r2SCAN run on Sn₇CoLa₃ (Amm2) finished: electrons per atom (filled shells, Sn 5s) = 1.4, band centre from the Fermi level (filled shells, Sn 5s) = -7.17 eV, electrons per atom (filled shells, Sn 5p) = 2.5, band centre from the Fermi level (filled shells, Sn 5p) = -2.47 eV
r2SCAN run on Y2GeO4(CO3) (P-1) finished: electrons per atom (filled shells, C 2p) = 1.4, band centre from the valence band top (filled shells, C 2p) = -6.02 eV, electrons per atom (filled shells, O 2p) = 4.9, band centre from the valence band top (filled shells, O 2p) = -2.71 eV
r2SCAN run on AgGa2Sn2 (P4/mbm) finished: electrons per atom (filled shells, Sn 5s) = 1.6, band centre from the Fermi level (filled shells, Sn 5s) = -6.41 eV, electrons per atom (filled shells, Sn 5p) = 2.2, band centre from the Fermi level (filled shells, Sn 5p) = -3.42 eV
r2SCAN run on Ga₂AsS₄ (P4/nnc) finished: electrons per atom (filled shells, Ga 4s) = 0.9, band centre from the valence band top (filled shells, Ga 4s) = -7.38 eV, electrons per atom (filled shells, Ga 4p) = 1.6, electrons per atom (filled shells, As 4s) = 1.9, band centre from the valence band top (filled shells, As 4s) = -9.57 eV, electrons per atom (filled shells, As 4p) = 2.7
r2SCAN run on Ni₅Ba₂Si₄ (C2/m) finished: electrons per atom (filled shells, Ba 5p) = 6.0, band centre from the Fermi level (filled shells, Ba 5p) = -13.67 eV, electrons per atom (filled shells, Ni 3d) = 8.9, band centre from the Fermi level (filled shells, Ni 3d) = -2.30 eV, electrons per atom (filled shells, Si 3p) = 3.3, band centre from the Fermi level (filled shells, Si 3p) = -3.24 eV
r2SCAN run on Ag₂Pd₂Ca₃ (Cmmm) finished: electrons per atom (filled shells, Pd 4d) = 9.7, band centre from the Fermi level (filled shells, Pd 4d) = -2.80 eV, electrons per atom (filled shells, Ag 4d) = 9.9, band centre from the Fermi level (filled shells, Ag 4d) = -4.92 eV
r2SCAN run on LaAgAuIn (F-43m) finished: electrons per atom (filled shells, La 5d) = 2.4, band centre from the Fermi level (filled shells, La 5d) = -2.47 eV, electrons per atom (filled shells, La 4f) = 0.2, band centre from the Fermi level (filled shells, La 4f) = -2.48 eV, electrons per atom (filled shells, Ag 4d) = 9.7, band centre from the Fermi level (filled shells, Ag 4d) = -4.97 eV
r2SCAN run on CsGd(NH2)4 (Cc) finished: electrons per atom (filled shells, Cs 5p) = 6.0, band centre from the valence band top (filled shells, Cs 5p) = -7.77 eV, electrons per atom (filled shells, Gd 5d) = 1.2, band centre from the valence band top (filled shells, Gd 5d) = -2.19 eV, electrons per atom (filled shells, Gd 4f) = 7.1, band centre from the valence band top (filled shells, Gd 4f) = -2.66 eV
r²SCAN+rVV10 run on Cs3Tl2NpSe6 (C2/m) finished: electrons per atom (filled shells, Cs 5p) = 5.9, band centre from the Fermi level (filled shells, Cs 5p) = -9.04 eV, electrons per atom (filled shells, Tl 6s) = 1.4, band centre from the Fermi level (filled shells, Tl 6s) = -5.59 eV, electrons per atom (filled shells, Tl 6p) = 1.4, electrons per atom (filled shells, Np 6d) = 2.3
r2SCAN run on Ti6GeBi2 (P-62m) finished: electrons per atom (filled shells, Ti 3d) = 3.0, band centre from the Fermi level (filled shells, Ti 3d) = -1.64 eV, electrons per atom (filled shells, Ge 4s) = 1.3, band centre from the Fermi level (filled shells, Ge 4s) = -9.68 eV, electrons per atom (filled shells, Ge 4p) = 3.3, band centre from the Fermi level (filled shells, Ge 4p) = -3.46 eV
r2SCAN run on Y₈Ge₅S (I4̄) finished: electrons per atom (filled shells, Y 4d) = 2.0, band centre from the Fermi level (filled shells, Y 4d) = -2.48 eV, electrons per atom (filled shells, Ge 4s) = 1.4, band centre from the Fermi level (filled shells, Ge 4s) = -8.47 eV, electrons per atom (filled shells, Ge 4p) = 3.2, band centre from the Fermi level (filled shells, Ge 4p) = -2.20 eV
r2SCAN run on Ni₂SrP₄ (I4/mmm) finished: electrons per atom (filled shells, Ni 3d) = 8.9, band centre from the Fermi level (filled shells, Ni 3d) = -2.57 eV, electrons per atom (filled shells, P 3p) = 3.7, band centre from the Fermi level (filled shells, P 3p) = -4.76 eV
r2SCAN run on Ga₃Au₆La₂ (R3̄c) finished: electrons per atom (filled shells, Ga 4s) = 1.2, band centre from the Fermi level (filled shells, Ga 4s) = -7.08 eV, electrons per atom (filled shells, Ga 4p) = 2.5, band centre from the Fermi level (filled shells, Ga 4p) = -3.77 eV
r2SCAN run on V₁₀Ge₆C (P3̄1m) finished: electrons per atom (filled shells, V 3d) = 4.0, band centre from the Fermi level (filled shells, V 3d) = -2.19 eV, electrons per atom (filled shells, Ge 4s) = 1.3, band centre from the Fermi level (filled shells, Ge 4s) = -9.85 eV, electrons per atom (filled shells, Ge 4p) = 3.1, band centre from the Fermi level (filled shells, Ge 4p) = -4.02 eV
r2SCAN run on Ag₂CuY (Cmcm) finished: electrons per atom (filled shells, Y 4d) = 2.2, band centre from the Fermi level (filled shells, Y 4d) = -2.30 eV, electrons per atom (filled shells, Cu 3d) = 9.8, band centre from the Fermi level (filled shells, Cu 3d) = -2.98 eV, electrons per atom (filled shells, Ag 4d) = 9.8, band centre from the Fermi level (filled shells, Ag 4d) = -5.15 eV
r²SCAN+rVV10 run on CH2N6O2 (P-1) finished: electrons per atom (filled shells, N 2p) = 3.0, band centre from the valence band top (filled shells, N 2p) = -4.67 eV
r²SCAN+rVV10 run on CsK3Tl2Cl6 (C2/m) finished: electrons per atom (filled shells, Cs 5p) = 6.0, band centre from the valence band top (filled shells, Cs 5p) = -6.47 eV, electrons per atom (filled shells, K 3p) = 6.0, band centre from the valence band top (filled shells, K 3p) = -11.61 eV, electrons per atom (filled shells, Tl 6s) = 1.9, band centre from the valence band top (filled shells, Tl 6s) = -2.94 eV
r2SCAN run on Bi₃AuZr₅ (P6₃/mcm) finished: electrons per atom (filled shells, Bi 6p) = 3.6, band centre from the Fermi level (filled shells, Bi 6p) = -3.57 eV
r2SCAN run on GaIn₂Pd₈ (Immm) finished: electrons per atom (filled shells, Ga 4s) = 1.2, band centre from the Fermi level (filled shells, Ga 4s) = -6.91 eV, electrons per atom (filled shells, Ga 4p) = 2.0, band centre from the Fermi level (filled shells, Ga 4p) = -3.61 eV
r2SCAN run on Ga₈Ag₃La₃ (Immm) finished: electrons per atom (filled shells, La 5d) = 2.2, band centre from the Fermi level (filled shells, La 5d) = -2.68 eV, electrons per atom (filled shells, La 4f) = 0.2, band centre from the Fermi level (filled shells, La 4f) = -1.82 eV, electrons per atom (filled shells, Ag 4d) = 9.7, band centre from the Fermi level (filled shells, Ag 4d) = -5.16 eV
r2SCAN run on CuIrCo₂Hf₄ (R3̄m) finished: electrons per atom (filled shells, Hf 5d) = 3.1, band centre from the Fermi level (filled shells, Hf 5d) = -2.74 eV, electrons per atom (filled shells, Co 3d) = 7.7, band centre from the Fermi level (filled shells, Co 3d) = -2.48 eV, electrons per atom (filled shells, Ir 5d) = 7.9, band centre from the Fermi level (filled shells, Ir 5d) = -3.79 eV
r²SCAN+U run on Mn₃O₂F₄ (Pmn2₁) finished: electrons per atom (filled shells, Mn 3d) = 4.9, band centre from the valence band top (filled shells, Mn 3d) = -3.61 eV, electrons per atom (filled shells, O 2p) = 5.1, band centre from the valence band top (filled shells, O 2p) = -3.60 eV, electrons per atom (filled shells, F 2p) = 5.7, band centre from the valence band top (filled shells, F 2p) = -5.36 eV
r2SCAN run on MgSr₄Si₂N₆ (Fddd) finished: electrons per atom (filled shells, Si 3p) = 1.1, band centre from the valence band top (filled shells, Si 3p) = -3.76 eV, electrons per atom (filled shells, N 2p) = 4.7, band centre from the valence band top (filled shells, N 2p) = -2.07 eV
r2SCAN run on arsenopyrite-type FeSbS finished: electrons per atom (filled shells, Fe 3d) = 7.0, band centre from the valence band top (filled shells, Fe 3d) = -1.42 eV, electrons per atom (filled shells, Sb 5s) = 1.7, band centre from the valence band top (filled shells, Sb 5s) = -9.10 eV, electrons per atom (filled shells, Sb 5p) = 3.1, band centre from the valence band top (filled shells, Sb 5p) = -3.31 eV